DFT results

Crystal; Symmetry; Case; Method; Remark; Result
(110)-oriented Rb4HfTe4 surface; I-42m; 10.5 Å slab; DFT-r2SCAN; -; electron affinity 1.63 eV
(10-10)-oriented Ca3PdAl3Ge2 surface; P-62m; 12.0 Å slab; DFT-PBEsol; -; D(E) averaged from about 0.2 eV below to about 0.2 eV above EF 0.544 states/eV per atom
Hf3AuCu2Zn3; P31m; neutral V_Zn center, 27-atom supercell, elemental reference states; DFT-HSE06; doubtful: it includes the strain energy of another functional's geometry; E_form 2.08 eV
(11-20)-oriented Zr2Mo2C3 surface; R3m; 7.9 Å slab; r2SCAN+SOC; -; work function Φ 3.33 eV
K2NaCrH6; Fm-3m; (110) surface, 5.7 Å film; DFT-HSE06; -; electron affinity 1.59 eV
HfTa3Sb4; R3; -; mBEEF; -; "D(E) averaged from about 0.4 eV below to about 0.4 eV above EF 0.588 states/eV per atom; excess enthalpy over a mechanical mixture of P213 HfSb and P213 TaSb 2.663 meV atom⁻¹"
Hf2Zr3N4; P-3m1; (10-10) surface, 11.1 Å film; DFT-r2SCAN; -; "mean nearest-neighbor separation 2.187 angstrom; extent of the slab's atomic coordinates along the surface normal 9.876 angstrom; minimum interatomic distance 2.021 angstrom"
Cd4Zn4Te3S5; Cm; -; DFT-HSE06; -; calculated energy band gap 1.56 eV
Nb2CN; Cmc21; As_N center, substitution level 1/8; DFT-HSE06; -; substitution energy E_sub 3.78 eV
HfNiZn11; P-1; neutral O_i center, 26-atom supercell, elemental reference states; r2SCAN+rVV10; -; E_form -1.61 eV
Mg9Si5; P63/m; Mn_Si center (site 3 of 3), substitution level 1/10; DFT (LDA); -; "D(E) averaged from about 0.4 eV below to about 0.4 eV above EF 0.367 states/eV per atom; spin polarization near the Fermi level -36.03 %; net spin magnetic moment per cell 3.763 μ_B; highest spin magnetic moment among all atomic sites 3.406 μ_B"
(100)-oriented CaIr2In7 surface; I4/mmm; 9.1 Å slab; DFT-PBEsol; -; E_surf 0.93 J/m^2
(001)-oriented Ca2In2Bi3 surface; C2/m; 10.5 Å slab; HSE03; doubtful: it includes the strain energy of another functional's geometry; E_surf 0.44 J/m^2
(010)-oriented Nb3AsP2 surface; Fdd2; 7.1 Å slab; DFT-PBEsol; doubtful: the gap is so narrow that the bands may be crossed or inverted; calculated Eg^dir 0.187 eV
BaSrOsRhO6; R3; -; DFT-r2SCAN; -; "spectral reflectance at 589 nm 40.24 %; optical constant n at 589 nm 2.222; k at 589 nm 2.119; optical constant n at 193 nm 1.585; k at 193 nm 0.900"
Sc3PdAg3O8; C2/m; -; TPSSh; -; "calculated largest energy gap near the Fermi level 1.812 eV; calculated ε(lowest unoccupied) − ε(highest occupied) 1.812 eV"
(100)-oriented Sr2TiO3F2 surface; P4/nmm; 9.4 Å slab; DFT-PBEsol; -; calculated Eg^dir 3.038 eV
cubic ReO3; Pm-3m; N_O center, 8.33% N substitution; r2SCAN+rVV10; -; D(E) averaged from about 0.4 eV below to about 0.4 eV above EF 0.196 states/eV per atom
(110)-oriented FePtCu surface; Imm2; 8.6 Å slab; DFT (LDA); -; net spin moment 1.07 Bohr magnetons per atom
Ti2Pt2S3Se5; Pm; neutral V_Pt center (site 2 of 2), supercell of 24 atoms; GFN1-xTB (tight binding); -; D(E) averaged from about 0.4 eV below to about 0.4 eV above EF 1.005 states/eV per atom
TiW2NbO8; Cmm2; -; DFT-PBEsol; -; D(E) averaged from about 0.4 eV below to about 0.4 eV above EF 0.379 states/eV per atom
Al2BP2As; P3m1; neutral V_As center, supercell of 54 atoms; DFT-r2SCAN; -; "mean radial displacement of the defect's first coordination shell (positive outward) 0.199 angstrom; largest displacement of a host atom 0.413 angstrom"
(100)-oriented Zr3Al2 surface; P42/mnm; 15.2 Å slab; DFT-HSE06; -; work function Φ 3.63 eV
SrPd2Ga; R-3m; neutral V_Sr center (16-fold site), 48-atom supercell, elemental reference states; r2SCAN+D3(BJ)-ATM; -; E_form 1.83 eV